compound, space group, case, theory, remark, result
CoZr6Cl15, Im-3m, "neutral interstitial Cu atom, 44-atom cell", PBEsol, doubtful, total magnetic moment per cell 0.352 μB; maximum local spin moment 0.143 μB
Cd2MgS3, P3m1, "Bi-on-S substitution (site 1 of 6), 1 in 18", PBEsol+SOC, -, total magnetic moment per cell 0.981 μB; maximum local spin moment 0.278 μB; largest absolute orbital contribution to an atom's magnetic moment 0.220 μB
cubic antiperovskite SnSr3O, -, "S-on-Sn substitution, 1 in 8", r2SCAN, -, total magnetic moment per cell 0.000 μB; maximum local spin moment 0.000 μB
RbGeVCl6, P312, "neutral interstitial Ge, 27-atom cell", r2SCAN, -, total magnetic moment per cell 8 μB; maximum local spin moment 2.388 μB
MnFr2Cl4, I4/mmm, "neutral Mn vacancy defect, 28-atom cell", PBEsol, -, total magnetic moment per cell 3.001 μB; maximum local spin moment 4.291 μB
TlLi2SbBr6, R-3, "Te-on-Br substitution, 1 in 18", PBEsol, -, total magnetic moment per cell 1 μB; maximum local spin moment 0.418 μB
delafossite InCuO2, -, "Ru-on-In substitution, 1 in 7", PBEsol, -, total magnetic moment per cell 1.074 μB; maximum local spin moment 0.839 μB
Li2KF3, I4/mmm, "neutral Li vacancy defect, 54-atom cell", WC, -, total magnetic moment per cell 1 μB; maximum local spin moment 0.115 μB
ordered ZnSe0.375Te0.625, P3m1, "Sb-on-Te substitution (site 5 of 5), 1 in 15", LDA, doubtful, total magnetic moment per cell 0.000 μB; maximum local spin moment 0.000 μB
SrHF, P4/nmm, "O-on-F substitution, 1 in 8", r2SCAN+rVV10, -, total magnetic moment per cell 0.969 μB; maximum local spin moment 0.156 μB
GeSb2Te4, R3m, "Fe-on-Ge substitution, 1 in 4", optB88-vdW, doubtful, total magnetic moment per cell 4 μB; maximum local spin moment 3.104 μB
Rb2Sn2O3, R-3m, "Bi substituting for Sn, 12.5% Bi", B3LYP, doubtful, total magnetic moment per cell 0.500 μB; maximum local spin moment 0.112 μB
ordered PbS0.625Se0.375, Pm, "neutral Pb antisite on the S site (site 1 of 5), 32-atom cell", WC, "doubtful: the moment doesn't fit the electron count, so bands are partly filled on this k-mesh", total magnetic moment per cell 1.774 μB; maximum local spin moment 0.601 μB
FeNaSe2O8, C2/m, "H-on-O substitution (site 3 of 3), 1 in 24", LDA+U, -, total magnetic moment per cell 14 μB; maximum local spin moment 4.080 μB
AlInMgO4, Cm, "Si-on-Al substitution (4-fold site), 1 in 4", DD-RSH-CAM, doubtful, total magnetic moment per cell 0.500 μB; maximum local spin moment 0.067 μB
NiBiF5, C2/c, "Fe substituting for Ni, 1 in 4", BEEF-vdW, not the ground state, total magnetic moment per cell 10 μB; maximum local spin moment 3.785 μB